Formula  Symmetry  Functional  Result
La5Re2O12  C2/m  r2SCAN shifted to the HSE06 gap  n(589 nm) at 39° from c 2.08; RI at 589 nm (vibration direction 44° from b) 2.13; n (λ = 589 nm, E at 19° to a) 2.24
Ag5Zn  P4/mmm  DFT-r2SCAN  reflectivity at 450 nm 89 %; reflectivity at 550 nm 94 %; reflectivity at 633 nm 94 %; reflectivity at 650 nm 94 %
tetragonal Sc2ZrAuN  P4/mmm  DFT-r2SCAN  real dielectric function ε1(633 nm) 12; imaginary part of the dielectric constant at a wavelength of 633 nm 15
rhombohedral BaLaS2  R-3m  r2SCAN+rVV10  unscreened Drude plasma frequency ħω_p 4.13 eV; lowest-energy plasmon 1.75 eV; width of the transparent window on the high-energy side of the plasmon 0.10 eV; solar absorptance of an opaque sample 56 %; fraction of daylight transmitted by a 10-nm-thick film 84 %; hyperbolic window width 0.00 eV